{"formula": "hexagonal LaMgCu", "sg": "P-62m", "xc": "GGA-PBEsol", "logarithmically averaged phonon energy ħω_log [meV]": 8.9, "clean-limit London penetration depth [nm]": 81, "coherence length ξ of the defect-free superconductor [nm]": 78, "spread of SC gap Δ(k) over the FS [%]": 23, "electron–phonon coupling constant times mean square phonon energy [meV²]": 100}
{"formula": "orthorhombic K2PdH2", "sg": "Fdd2", "xc": "r²SCAN", "atomic volume [A^3/atom]": 23.9}
{"formula": "LiCa2Ta3O10", "sg": "I-4m2", "xc": "r²SCAN", "m*_DOS,e [m_e]": 0.94, "smallest principal value of the conduction-band effective mass tensor [m_e]": 0.30, "CB to CB+1 separation ΔE at the CBM k-point [eV]": 0.27, "m*_DOS,h [m_e]": 6.71, "hole effective mass in the lightest direction [m_e]": 2.42, "VB1–VB2 splitting at the VBM [eV]": 0.05}
{"formula": "hexagonal Al3BC", "sg": "P6_3/mmc", "xc": "r2SCAN+rVV10", "enthalpy of formation [eV atom⁻¹]": -0.19}
{"formula": "tetragonal TaWSe", "sg": "P4/nmm", "xc": "r²SCAN", "atomic volume [A^3/atom]": 18.9}
{"formula": "CsBiO2", "sg": "C2/c", "xc": "r2SCAN+rVV10", "enthalpy of formation [eV atom⁻¹]": -1.51}
{"formula": "α-sodium vanadium trioxide", "xc": "r²SCAN", "maximum zone-center phonon frequency without the nonanalytic correction [cm⁻¹]": 993, "frequency of the most intense Raman mode in the 700–1400 cm⁻¹ range [cm⁻¹]": 993, "Raman scattering efficiency of the strongest peak in the 700–1400 cm⁻¹ range [10⁻⁹ per cm and steradian]": 238.5, "Raman efficiency summed over all non-longitudinal modes between 700 and 1400 cm⁻¹ [10⁻⁹ per cm and steradian]": 298.8, "peak area of the strongest Raman mode in the 700–1400 cm⁻¹ region normalized to the area of the entire spectrum [%]": 32}
{"formula": "orthorhombic BaAu", "sg": "Pnma", "xc": "r²SCAN", "enthalpy of formation [eV atom⁻¹]": -0.79}
{"formula": "TlLaCd3Se5", "sg": "P3m1", "xc": "r2SCAN+rVV10", "highest hole effective mass in any crystal direction [m_e]": 1.25, "VB1–VB2 splitting at the VBM [eV]": 0.66, "closest approach in energy of the next band to the lowest conduction band in the vicinity of the CBM [eV]": 0.73, "minimum energy spacing between the highest and second-highest valence bands near the band edge [eV]": 0.41, "absolute CBM offset between spin channels [eV]": 0.00, "splitting between the spin-up and spin-down valence band maxima [eV]": 0.00}
{"formula": "Rb2K7(BH4)2", "sg": "I-4m2", "xc": "GGA-PBEsol", "atomic volume [A^3/atom]": 34.9}
{"formula": "tetragonal KYCu2O4", "sg": "P4/mmm", "xc": "r²SCAN", "enthalpy of formation [eV atom⁻¹]": -1.89}
{"formula": "wurtzite GaSb", "sg": "P63mc", "xc": "r2SCAN+rVV10", "highest hole effective mass in any crystal direction [m_e]": 0.59, "VB1–VB2 splitting at the VBM [eV]": 0.00, "closest approach in energy of the next band to the lowest conduction band in the vicinity of the CBM [eV]": 0.08, "minimum energy spacing between the highest and second-highest valence bands near the band edge [eV]": 0.00, "average effective mass of the heavier carrier [m_e]": 0.40, "e–h directional contrast": 5.9, "measured": "GaSb (F-43m): hole mass = 0.39 m_e (300 K)"}
{"formula": "3R-indium zinc sulfide", "xc": "r²SCAN", "VB1–VB2 splitting at the VBM [eV]": 0.00, "closest approach in energy of the next band to the lowest conduction band in the vicinity of the CBM [eV]": 1.42, "minimum energy spacing between the highest and second-highest valence bands near the band edge [eV]": 0.00}
{"formula": "cubic PtAg3", "sg": "Pm-3m", "xc": "r²SCAN", "density [g cm⁻³]": 12.95, "E_compound − E_competing phases [meV/atom]": 27, "cohesive energy (E_coh) [eV atom⁻¹]": 3.59, "DOS at the Fermi level [per eV per atom]": 0.30}
{"formula": "hexagonal YAuSi", "sg": "P6_3/mmc", "xc": "r²SCAN", "enthalpy of formation [eV atom⁻¹]": -0.92}
{"formula": "Na2HfF6", "sg": "P42/mnm", "xc": "r²SCAN", "computed band gap Eg [eV]": 8.00}
{"formula": "orthorhombic SrAg2Tl", "sg": "Pmma", "xc": "r²SCAN", "net spin moment [Bohr magnetons per atom]": 0.00}
{"formula": "cubic BaRhH8", "sg": "Fm-3m", "xc": "r²SCAN", "α²F-weighted log-average phonon energy from r2SCAN [meV]": 41.3, "defect-free London length λL with the r2SCAN functional [nm]": 76, "ξ0 (clean limit, r2SCAN) [nm]": 7, "superconducting gap variation over the Fermi surface (r2SCAN) [%]": 23, "r2SCAN-calculated λ × mean-squared phonon energy [meV²]": 11954}
{"formula": "Cu2Ga4Te7", "sg": "C2", "xc": "r2SCAN+rVV10", "computed band gap Eg [eV]": 0.90, "measured": "Cu2Ga4Te7 (sphalerite, F-43m): optical gap = 1.04 eV (300 K, absorption)"}
{"formula": "Rb8CdBr10F40", "sg": "I422", "xc": "HSE", "computed band gap Eg [eV]": 4.62}
{"formula": "cubic cadmium peroxide", "xc": "r²SCAN", "average effective mass of the heavier carrier [m_e]": 2.51, "ratio of the larger to the smaller of the average electron and hole effective masses": 2.03}
{"formula": "orthorhombic Ga3PTe3", "sg": "C222_1", "xc": "HSE", "net spin moment [Bohr magnetons per atom]": 0.00}
{"formula": "triclinic Re2Sb4O13", "sg": "P-1", "xc": "HSE", "computed direct band gap [eV]": 3.72}
{"formula": "rhombohedral Sn2SeI2", "sg": "R-3m", "xc": "r2SCAN+rVV10 with independent particles and r2SCAN+rVV10's gap", "high-frequency dielectric constant ε∞ in the independent-particle approximation": 11.95, "polarization anisotropy of the absorption onset [eV]": 0.34}
{"formula": "cubic CaTh3As4", "sg": "Pm-3m", "xc": "r²SCAN", "density [g cm⁻³]": 7.93, "E_compound − E_competing phases [meV/atom]": -10, "cohesive energy (E_coh) [eV atom⁻¹]": 5.54, "DOS at the Fermi level [per eV per atom]": 0.32}
{"formula": "trigonal Cu2Au7HgAlO2", "sg": "P3m1", "xc": "r2SCAN+rVV10", "atomic volume [A^3/atom]": 14.9}
{"formula": "B2 LuHg", "xc": "linear response in PBEsol", "electron-phonon coupling constant λ": 0.42}
{"formula": "rhombohedral La4Th", "sg": "R-3m", "xc": "r2SCAN+rVV10", "enthalpy of formation [eV atom⁻¹]": 0.02}
{"formula": "tetragonal lanthanum oxide iodide", "sg": "P4/nmm", "case": "temperature: 300", "xc": "Boltzmann equation in PET-MAD, on a structure that the potential relaxed and DFT didn't", "MLIP-BTE ⟨κ_lat⟩ at room temperature [W/(m K)]": 3.90, "lattice thermal conductivity (LTC) along the highest-LTC direction, MLFF-based BTE, 300 K [W/(m K)]": 5.52, "lowest principal lattice thermal conductivity (LTC) at room temperature from a phonon BTE calculation with a machine learning potential (MLP) [W/(m K)]": 0.65, "max-to-min anisotropy ratio of the phonon thermal conductivity at room temperature from BTE calculations with a machine-learned force field": 8.47, "average isotopically pure lattice thermal conductivity at room temperature (BTE, machine-learning potential) [W/(m K)]": 3.90, "mode-averaged relative phonon linewidth ⟨Γ/ω⟩ (MLFF + BTE, 300 K) [%]": 1.9}
{"formula": "orthorhombic tin(II) oxide", "sg": "Pmn2_1", "xc": "HSE", "computed direct band gap [eV]": 2.77, "measured": "SnO (P4/nmm): smallest direct gap = 2.27 eV"}
{"formula": "orthorhombic BaNbO2N", "sg": "Pmc2_1", "xc": "r²SCAN", "remark": "without LO-TO splitting", "ω_max(Γ) [cm⁻¹]": 937}
{"formula": "orthorhombic Y3Cu4Ge4", "sg": "Immm", "xc": "GGA-PBEsol", "density [g cm⁻³]": 7.19, "DOS at the Fermi level [per eV per atom]": 0.20}